First-principles data

According to DD-PBE0 on HSE06 geometries, the F_O-V_Si associate in α-quartz SiO2 [No. 154] (charge 0, spin 1/2, about C1 symmetry, nucleus: F with 1 Si at 1.58 Å, part of the defect, 3.15 Å from the atom with the most spin) has a ¹⁹F isotropic hfc constant of -1.50 MHz, an anisotropic hf coupling A_aniso of ¹⁹F (A∥ = A_iso + 2A_aniso) of 1.84 MHz and a local spin population from Voronoi analysis of -0.001 electrons.

At the r²SCAN-D4//ωB97X-D3(BJ) level, the gas-phase dissociative ionization e⁻ + GeMeF → GeMe + F⁺ + 2 e⁻ (remark: not checked against measurements) shows an Eth (thermochemical, 0 K) of 22.96 eV.

At the ωB97M-V//ωB97X-D3(BJ) level, gaseous MeC≡CMe (name: 2-butyne) shows a cation relaxation energy (E_relaxed − E_neutral geometry) of -0.19 eV.

At the DFT-r2SCAN level, MoSi2 [No. 139] (C11b phase, sheared on the (110) plane in the [1-11] direction at a fixed hydrostatic pressure of −2 GPa, remaining stresses relaxed, stress and strain measured from the hydrostatically loaded crystal) shows a true shear stress at a shear strain of 1.4% of 2.67 GPa, a true shear stress at a shear strain of 3.5% of 6.62 GPa, a true shear stress at a shear strain of 7% of 12.9 GPa, a true shear stress at a shear strain of 10.5% of 18.6 GPa, a true shear stress at a shear strain of 14% of 23.3 GPa and a true shear stress at a shear strain of 17.5% of 27.0 GPa.

At the r²SCAN+rVV10 level, the reaction SiH2Cl2(g) → SiHCl2* + H* (dissociative adsorption; SiHCl2 goes to the As atom and H to the Si atom) at the two atoms of one dimer (bare Si and bare As) on clean Si(001)-2×1 (2.36 nm² cell) (remark: not checked against measurements) shows an E_ads before reaction (negative = bound) of -0.46 eV and an energy of the product relative to the separated reactants of -1.25 eV.

At the r²SCAN + Boltzmann transport with a constant mean free path level, LaRuGe3 [No. 107] (r²SCAN geometry) (remark: not checked against measurements) shows a [ρ(B) − ρ(0)]/ρ(0) (orbital, B ⊥ J, mean of three axes, Bλ = 100 T nm) of 0.50 %, a [ρ(B) − ρ(0)]/ρ(0) (orbital, B ⊥ J, mean of three axes, Bλ = 1000 T nm) of 25 %, an orbital contribution to the longitudinal magnetoresistance at Bλ = 100 T nm, averaged over x, y and z of 0.15 % and an orbital contribution to the longitudinal magnetoresistance at Bλ = 1000 T nm, averaged over x, y and z of 6.5 %.

At the RPBE//r²SCAN+rVV10 level, the reaction HCl(g) → Cl(surface) + 1/2 H2(g) on initially bare Cu(110), after adsorbing 2.8 Cl per nm² (0.72 nm² cell) (remark: r2SCAN+rVV10 missed its lab check) shows a mean energy change of the reaction on going from zero to this coverage of -0.93 eV.

At the DFT-HSE06 level, the B_Ga-V_N associate in hexagonal GaN (lowest-energy configuration for each charge state) (remark: not checked against measurements) shows a relaxation volume in charge state +1 with the Fermi level at the valence band maximum of -11.7 Å3, a relaxation volume (charge state +1, electron reservoir at the CBM) of -5.6 Å3, a strain derivative of the defect formation energy, dE_f/dε, for biaxial tension in the (001) plane, q = +1, EF at the VBM of 393 meV/% and a dE_f/dε (uniaxial stress ∥ [100], tensile ε > 0, q = +1, EF = E_VBM) of 134 meV/%.